{"compound": "Nb2VAu2", "space_group": "I4/mmm", "system": "(001) surface, 22.8 Å film", "method": "r2SCAN+SOC", "E_surf [J m-2]": 1.59}
{"compound": "AlInPSb", "space_group": "P3m1", "system": "(11-20) surface plane, 8.5 Å thin film", "method": "vdW-DF2", "remark": "doubtful: it includes the strain energy of another functional's geometry", "E_surf [J m-2]": 0.49}
{"compound": "ZrTaN3", "space_group": "Pnma", "system": "(001) surface, 12.0 Å film", "method": "PET-OMAD-S (machine-learned potential)", "E_surf [J m-2]": 3.14}
{"compound": "Cl4KTl", "space_group": "I41/a", "system": "(001) surface plane, 11.3 Å thin film", "method": "PET-OMAD-S (machine-learned potential)", "E_surf [J m-2]": 0.07}
{"compound": "SeTe", "space_group": "P212121", "system": "(001) surface plane, 16.8 Å thin film", "method": "AM05", "remark": "doubtful: it includes the strain energy of another functional's geometry", "E_surf [J m-2]": 0.10}
{"compound": "FeRh5Ga4", "space_group": "P4/mmm", "system": "(110) surface, 6.3 Å film", "method": "r2SCAN meta-GGA", "E_surf [J m-2]": 1.59}
{"compound": "orthorhombic CuO2Sr", "system": "(100) surface plane, 3.6 Å thin film", "method": "r2SCAN meta-GGA", "E_surf [J m-2]": 0.86}
{"compound": "MnCu2Al Heusler alloy", "space_group": "Fm-3m", "system": "(110) surface, 6.2 Å film", "method": "DFT-LDA", "remark": "doubtful: it includes the strain energy of another functional's geometry", "E_surf [J m-2]": 1.91}
{"compound": "FeMn2", "space_group": "C2/m", "system": "(100) surface plane, 8.6 Å thin film", "method": "r2SCAN meta-GGA", "remark": "doubtful: it includes the strain energy of another functional's geometry", "E_surf [J m-2]": 1.98}
{"compound": "AlCoLa", "space_group": "Pbcm", "system": "(100) surface plane, 16.7 Å thin film", "method": "vdW-DF3-opt1", "remark": "doubtful: it includes the strain energy of another functional's geometry", "E_surf [J m-2]": 0.89}
{"compound": "Hf4TiN5", "space_group": "I4/m", "system": "(100) surface, 14.1 Å film", "method": "MS1", "remark": "doubtful: it includes the strain energy of another functional's geometry", "E_surf [J m-2]": 1.96}
{"compound": "TaNb2W3", "space_group": "P4/mmm", "system": "(110) surface, 9.1 Å film", "method": "r2SCAN meta-GGA", "E_surf [J m-2]": 2.93}
{"compound": "NiPt", "space_group": "I41/amd", "system": "(001) surface, 5.7 Å film", "method": "HSE06 hybrid DFT", "remark": "doubtful: it includes the strain energy of another functional's geometry", "E_surf [J m-2]": 1.77}
{"compound": "Ba2CaO6Ta", "space_group": "C2/m", "system": "(010) surface plane, 5.9 Å thin film", "method": "WC", "remark": "doubtful: it includes the strain energy of another functional's geometry", "E_surf [J m-2]": 1.02}
{"compound": "Co2NbNi", "space_group": "R-3m", "system": "(0001) surface plane, 6.2 Å thin film", "method": "vdW-DF2", "remark": "doubtful: it includes the strain energy of another functional's geometry", "E_surf [J m-2]": 2.11}
{"compound": "TiVRuSn", "space_group": "F-43m", "system": "(110) surface, 4.4 Å film", "method": "PBEsol+SOC", "remark": "doubtful: it includes the strain energy of another functional's geometry", "E_surf [J m-2]": 1.90}
{"compound": "Mg3Y3Rh2Zn", "space_group": "P-62m", "system": "(10-10) surface, 12.8 Å film", "method": "WC", "remark": "doubtful: it includes the strain energy of another functional's geometry", "E_surf [J m-2]": 1.40}
{"compound": "AgNiO2", "space_group": "C2/c", "system": "(001) surface, 5.0 Å film", "method": "PET-OMat-S (machine-learned potential)", "E_surf [J m-2]": 0.52}
{"compound": "HgS3Zn2", "space_group": "Cmc21", "system": "(010) surface plane, 10.2 Å thin film", "method": "DFT (PBEsol)", "E_surf [J m-2]": 0.44}
{"compound": "Zn3Zr2", "space_group": "P4/mbm", "system": "(100) surface plane, 6.5 Å thin film", "method": "HSE06 hybrid DFT", "remark": "doubtful: it includes the strain energy of another functional's geometry", "E_surf [J m-2]": 1.80}
{"compound": "Co6Ga5Ge", "space_group": "Cmmm", "system": "(010) surface, 12.1 Å film", "method": "r2SCAN meta-GGA", "remark": "doubtful", "E_surf [J m-2]": 1.51}
{"compound": "Sc5Al3", "space_group": "I4/mmm", "system": "(100) surface, 8.7 Å film", "method": "DFT-LDA", "remark": "doubtful: it includes the strain energy of another functional's geometry", "E_surf [J m-2]": 1.44}
{"compound": "AlCoGe", "space_group": "P4/nmm", "system": "(100) surface plane, 5.8 Å thin film", "method": "DFT (PBEsol)", "E_surf [J m-2]": 1.63}
{"compound": "dipotassium ditelluride (KTe)", "space_group": "P63/mmc", "system": "(11-20) surface plane, 8.3 Å thin film", "method": "HSE06 hybrid DFT", "E_surf [J m-2]": 0.24}
{"compound": "CuPt2Zn", "space_group": "I4/mmm", "system": "(100) surface plane, 7.9 Å thin film", "method": "PET-MAD-S 1.6 (machine-learned potential)", "E_surf [J m-2]": 1.88}
{"compound": "GeSY", "space_group": "P4/nmm", "system": "(101) surface plane, 10.3 Å thin film", "method": "HSE06 hybrid DFT", "remark": "doubtful: it includes the strain energy of another functional's geometry", "E_surf [J m-2]": 0.84}
{"compound": "MoRu2Ti3", "space_group": "P4/mmm", "system": "(110) surface plane, 8.7 Å thin film", "method": "r2SCAN meta-GGA", "E_surf [J m-2]": 2.67}
{"compound": "PtRu", "space_group": "P4/nmm", "system": "(110) surface plane, 3.8 Å thin film", "method": "BEEF-vdW", "remark": "doubtful: it includes the strain energy of another functional's geometry", "E_surf [J m-2]": 2.37}
{"compound": "Ag4MgPd5", "space_group": "P4/mmm", "system": "(101) surface plane, 12.3 Å thin film", "method": "PET-OMat-S (machine-learned potential)", "E_surf [J m-2]": 1.28}
{"compound": "AgSn", "space_group": "I4/m", "system": "(110) surface plane, 15.0 Å thin film", "method": "PET-OMAD-S (machine-learned potential)", "E_surf [J m-2]": 0.49}
{"compound": "Cu2RhSc", "space_group": "I4/mmm", "system": "(100) surface plane, 3.7 Å thin film", "method": "HSE06 hybrid DFT", "remark": "doubtful: it includes the strain energy of another functional's geometry", "E_surf [J m-2]": 1.59}
{"compound": "Ba3LaO4", "space_group": "C2/m", "system": "(010) surface plane, 7.5 Å thin film", "method": "DFT (PBEsol)", "E_surf [J m-2]": 0.76}